Computed values

Formula & Space group & System & Theory & Remark & Result \\
\hline
molybdenum phosphide (MoP) & P-6m2, No. 187 & free-standing (10-10) slab, 3.08 nm thick,, 22 atomic planes, top and bottom surfaces differ, upper one terminated by P & r2SCAN & - & DOS at E_F 0.436 states/(eV atom) \\
amorphous In-Ga-Zn oxide (In:Ga:Zn = 3:2:1) & - & Ga atom (bonded to 6 O; 2.38 Å from the defect) at interstitial H (charge -1; as a hydroxyl; nearest metals Ga at 2.4 Å, Zn at 2.6 Å, In at 2.7 Å, Ga at 2.8 Å and In at 2.9 Å) & r2SCAN & such values missed their lab check; a learned potential made the glass; it may ionize in a larger cell; metals trap two of the electrons, and in HSE06 such forms are almost never as stable as charge +1 & C_Q(⁷¹Ga) 11.6 MHz; η (EFG) 0.40 \\
gas-phase dissociative electron attachment e⁻ + acac → CH3C(O)CHCO + CH3⁻ & - & parent molecule: the neutral radical of the acetylacetonato ligand & CCSD(T)//ωB97X-D3(BJ) & not checked against measurements & thermodynamic threshold (T = 0 K) 1.16 eV \\
pristine β-Si3N4(10-10) & - & etch step HCl(g) → Cl (on 1 Si) + H (on 1 N) (HCl splitting its H-Cl bond, starting over Si and N), cell area 1.32 nm² & transition-state theory on HSE06-D3(BJ)//r²SCAN+rVV10 & not checked against measurements; a barrierless path may exist & log10 of the rate constant in s⁻¹ for reaction from the adsorbed state at 25 °C 10.3; log10 of the rate constant in s⁻¹ for reaction from the adsorbed state at 250 °C 11.2; log10 of the rate constant in s⁻¹ for reaction from the adsorbed state at 600 °C 11.7 \\
amorphous InGaZnO4 & - & O atom (bonded to 3 In and 1 Ga; 3.85 Å from the defect) at an O vacancy (charge +2; the missing O was bonded to 1 In and 3 Zn; nearest metals Zn at 2.0 Å, Zn at 2.1 Å, In at 2.3 Å, Zn at 2.6 Å and In at 3.2 Å) & HSE06 on r²SCAN geometries & such values missed their lab check; a learned potential made the glass & C_Q (e²qQ/h) of ¹⁷O 2.49 MHz \\
gallium zinc oxide (amorphous, 1 Ga per 5 Zn) & - & O atom (bonded to 2 Ga and 1 Zn; 3.08 Å from the defect) at interstitial H (charge -1; as H on metal; nearest metals Zn at 1.7 Å, Zn at 2.0 Å, Zn at 2.2 Å, Zn at 3.0 Å and Ga at 3.2 Å) & r2SCAN & not checked against measurements; a learned potential made the glass; usually not the lowest form at this charge; without the cell's charged background, about 0.2 eV higher per unit of positive charge; with the core hole its sign may differ & initial-state oxygen 1s core-electron binding energy minus its mean value in the film without defects 0.16 eV; O 1s BE shift (initial state only, same atom, defective minus pristine) -0.04 eV \\
non-crystalline TiO2 & - & reaction Ti-O + H2 → Ti-H + H-O of one molecule with one Ti-O bond, one site chosen for a low-lying TS, d(Ti–O) = 1.83 Å, ∠Ti–O–Ti = 146°, 6 O on the attacked Ti, 2 Ti on the leaving O & r²SCAN+rVV10 & a learned potential made the glass; reducing the cations instead may be far more favourable; the attacked bond doesn't fully break; a higher saddle may lie on the way & theoretical Γ-point band gap of the cell at the transition state 2.60 eV \\
Cl atom elimination from HCOCl upon gas-phase electron capture to leave the HCO⁻ anion & - & - & ωB97M-V//ωB97X-D3(BJ) & not checked against measurements & thermodynamic threshold (T = 0 K) 3.19 eV \\
bare GaAs(110) & - & band of the Ga-Cl stretch of Cl bonded to Ga (one mode per cell) at the reacting site after the step HfCl4 → HfCl3* + Cl*, 1.4 nm² surface cell & PBEsol & not checked against measurements; the product may have lower forms & IR intensity per cell from the dynamic dipole normal to the surface 4.3 km/mol \\
gaseous MoCl4(OiPr)⁺ & - & cation of: tetrachloro(isopropoxo)molybdenum & ωB97M-V//ωB97X-D3(BJ) & the ion is at best metastable & GS spin multiplicity 1 \\
wurtzite AlN with Lu on 16.7% of the cation sites & - & stress-free, one quasi-random Al40Lu8N48 cell, uniform polarization reversal through the layered hexagonal structure & r²SCAN+rVV10 & not checked against measurements & polarization switching barrier 203.2 meV per formula unit; reaction energy of polarization switching, E_final − E_initial, without dopant rearrangement 2.9 meV per formula unit; spontaneous polarization P_s (half the switched charge along c) 121.8 μC/cm² \\
Ru + Cd system (two neutral atoms in free space) & - & lowest-energy electronic state found & scalar-relativistic r²SCAN & - & energy difference ΔE between the second-lowest and lowest electronic configurations found at a separation of 1.6 Å 0.21 eV; energy difference ΔE between the second-lowest and lowest electronic configurations found at a separation of 1.8 Å 0.71 eV; energy difference ΔE between the second-lowest and lowest electronic configurations found at a separation of 2 Å 0.40 eV; energy difference ΔE between the second-lowest and lowest electronic configurations found at a separation of 2.2 Å 0.02 eV; energy difference ΔE between the second-lowest and lowest electronic configurations found at a separation of 2.4 Å 0.13 eV; energy difference ΔE between the second-lowest and lowest electronic configurations found at a separation of 2.6 Å 0.05 eV \\
bare monoclinic ZrO2(-111) & - & ordered monolayer of the phosphonic acid C11H25O3P (R-PO(OH)2 → RPO3H* + H*, R = undecyl, H* on a surface anion) & r²SCAN+rVV10 on rev-vdW-DF2 geometries & this kind of calculation missed its lab check; at one density or more, a proton has passed between the heads, so the equation gives their average form; at one density or more, protons moved, so the layer isn't quite the equation's product & packing density with the lower energy per molecule (2.25 vs. 4.51) 2.25 molecules/nm² \\
the gas-phase dissociative ionization e⁻ + BMeF → BMe + F⁺ + 2 e⁻ & - & - & r²SCAN-D4//ωB97X-D3(BJ) & not checked against measurements & thermodynamic threshold (T = 0 K) 23.88 eV \\
an isolated pair of neutral Fe and Nb atoms & - & lowest electronic state found, relative to the separate atoms & scalar-relativistic CCSD(T) & not checked against measurements & interatomic potential at 1.8 Å -1.790 eV \\
He + Cl system (two neutral atoms in free space) & - & for the lowest-energy unrestricted determinant found & scalar-relativistic r²SCAN & - & difference between the numbers of majority- and minority-spin electrons at 0.6 Å 1; difference between the numbers of majority- and minority-spin electrons at 0.7 Å 1; difference between the numbers of majority- and minority-spin electrons at 0.8 Å 1; difference between the numbers of majority- and minority-spin electrons at 0.9 Å 1; difference between the numbers of majority- and minority-spin electrons at 1 Å 1; difference between the numbers of majority- and minority-spin electrons at 1.1 Å 1 \\
HZO (HfZrO4) & Pc, No. 7 & vacancy on the Hf sublattice, polar orthorhombic phase, Hf and Zr in alternate (001) planes, charge -1, spin 1/2, about C1 symmetry, nucleus: Zr with 7 O at 1.98 to 2.29 Å, 4.63 Å from the atom with the most spin & PBEsol on HSE06 geometries & the state is in doubt & quadrupolar coupling constant of ⁹¹Zr 27.1 MHz; atomic spin population (Voronoi partitioning) 0.001 electrons \\
oxygen vacancy in amorphous Ga–Zn–O (Ga:Zn = 5:1) & - & structure 7, 174 atoms per cell, E_F = E_C, μ = ½E(O2) & DD-PBE0 & a learned potential made the glass; not checked against measurements & minimum formation energy among the sites for charge +2 4.91 eV; minimum formation energy among the sites for charge 0 3.07 eV \\
intermediate of the gas-phase reaction RuO4 + Si(NH2)3 → RuO3 + Si(O)(NH2)3 & - & doublet, with both the old and the new bonds; second reactant: a molecular model of a K centre, which is a threefold Si with an unpaired electron; surface modeled: silicon nitride & PBE0-D3(BJ)//ωB97X-D3(BJ) & not checked against measurements & enthalpy relative to the separated reactants at 298 K -378.9 kJ mol⁻¹ \\
adsorbate-free Rh (111) facet & - & C atom (bonded to 2 H, C and S) of intact adsorbed BuSH, adsorbed at a surface density of 1.01 × 10¹⁴ per cm² & r²SCAN ΔSCF on r²SCAN+rVV10 geometries & not checked against measurements; at best metastable, as a reacted form is lower & core-level C 1s binding-energy shift (relative to C bonded to 2 H, C and S in gaseous BuSH, after adding the adsorbate-free surface's work function) -1.13 eV; initial-state part of the C 1s shift (relative to C bonded to 2 H, C and S in gaseous BuSH, after adding the adsorbate-free surface's work function) 1.60 eV; final-state (screening) part of the C 1s shift (relative to C bonded to 2 H, C and S in gaseous BuSH, after adding the adsorbate-free surface's work function) -2.73 eV \\
Co(CH2CHCH2)(CO)3 adsorbed on the Co/Si termination of CoSi(100) & - & - & rev-vdW-DF2 & some starts fell apart, so it may be short-lived & zero-point energy change on adsorption (ΔZPE) -0.01 eV; sum of net atomic Bader charges over the adsorbate -1.29 e; adsorption-induced work function change at a coverage of one adsorbate per 1.56 nm² -0.03 eV; highest-frequency harmonic mode of the adsorbate 3122 cm⁻¹ \\
Ni at the Σ5 (310)[001] symmetric tilt grain boundary of Cu (fcc) & - & 1.24 solute atoms/nm² & r2SCAN & this method missed its lab check; the solute's site lies off the boundary plane & E_seg at the most stable site (reference: most stable site in bulk Cu, negative = bound) 0.00 eV \\
the gas-phase dissociative electron attachment e⁻ + AsH2 → AsH + H⁻ & - & - & CCSD(T)//ωB97X-D3(BJ) & not checked against measurements & thermodynamic threshold (T = 0 K) 2.17 eV \\
P6_3mc AlN & - & (0001) epitaxial film, biaxial strain of -3%, spatially uniform P reversal passing through hexagonal BN-like layers & PBEsol & - & spontaneous polarization P_s (half the switched charge along c) 149.0 μC/cm² \\
amorphous multicomponent oxide with In, Ga and Zn cations in a mole ratio of 1:1:2 & - & Zn atom (bonded to 4 O; 3.79 Å from the defect) at interstitial H (charge +1; as a hydroxyl; nearest metals Zn at 2.6 Å, In at 2.6 Å, In at 2.8 Å, Zn at 2.8 Å and Ga at 3.0 Å) & LAK on r²SCAN geometries & such values missed their lab check; a learned potential made the glass & ⁶⁷Zn NMR quadrupolar coupling parameter C_Q -9.9 MHz \\
bulk La2O3 & P-3m1 & etch reaction 1/2 La2O3(s) + 3 CH3OH(g) → La(OCH3)3(g) + 1.5 H2O(g) & r²SCAN+rVV10 & - & ΔE_overall per atom removed 2.35 eV \\
dimer-reconstructed Si(100)-(2×1) surface with each dimer atom capped by one H & - & etch step (*Si)2(*SiH)SiF + HF(g) + HF(g) → (*Si)2SiF2 + *SiH2 + HF(g) (HF breaking the Si-Si dimer bond, with a second HF as the proton's relay), 1.18 nm² supercell & rev-vdW-DF2//r²SCAN+rVV10 & r2SCAN+rVV10 missed its lab check on barriers; other bonds change too & E_TS − E_products(ads) 0.55 eV \\
polar orthorhombic (Pca21) HfO2 with Sr on 3.12% of the cation sites and compensating vacancies on 1.56% of the O sites & - & (001) layer biaxially strained by +1%, one Hf31SrO63 quasirandom cell, no configurational averaging & r²SCAN+rVV10 & - & mean Z* of Sr 2.64 e; mean Z* of Hf 5.17 e; mean Z* of O -2.59 e \\
gas-phase reaction GeCl3(acac) → GeCl3 + acac & - & acac: acetylacetonato & a collision-limit estimate on r²SCAN-D4//PBE0-D3(BJ) & not checked against measurements & log10 k_∞ (s⁻¹), upper bound, 200 °C -9.7; log10 k_∞ (s⁻¹), upper bound, 300 °C -4.4; log10 k_∞ (s⁻¹), upper bound, 400 °C -0.7 \\
gold (Au) & Fm-3m, No. 225 & intrinsic SF on (111), using a short periodic cell & RPBE on r²SCAN geometries & the same calculation in r2SCAN missed its lab check on alloys & planar fault energy 24.3 mJ/m² \\
AlCl3 on clean Re(0001) & - & molecularly adsorbed at 0.95 per nm² & r²SCAN+rVV10 & - & adsorbate charge state from Bader charge analysis (net charge, electron gain negative) -0.02 e; adsorbate-induced work function change -0.11 eV \\
surface decomposition of CH3CH2CH2C* to CH3CH2CHC* + H* on the Si termination of Mo3Si(110) & - & - & rev-vdW-DF2 & this method missed its lab check & barrier height from the adsorbed reactant to the transition state 0.46 eV \\